Calculated properties

AgCu₂Sn (No. 38) was studied in SevenNet-0 (machine-learned potential), where its lowest ω_opt(Γ) (< 0 if imaginary) equals 33.56 cm-1.